First-principles data

## Cu (copper)
DFT (PBEsol) results
density: 9.337 g/cm³
mean distance to the nearest neighbour: 2.519 Å
lattice constant a: 3.562 Å
mean distance from the Cu site to its 12 nearest neighbours: 2.519 Å
measured: density = 8890 kg/m³, or 8.89 g/cm³ (fcc), a = 3.6 Å (fcc, 293 K)

## WTaSi4 (P4/mmm, No. 123)
DFT (PBEsol) results
volume: 13.8 Å³/atom

## MoWGe (I-4m2, No. 119)
DFT (PBEsol) results
density: 11.72 g/cm³
mean distance to the nearest neighbour: 2.547 Å
lattice constant a: 5.032 Å
lattice constant c: 7.886 Å
mean distance from the Ge site to its 6 nearest neighbours: 2.639 Å

## ordered MgSe0.75S0.25 (Pm-3m, No. 221)
DFT (PBEsol) results
transverse speed of sound in a polycrystal: 3.462 km/s
elastic Debye temperature: 423.6 K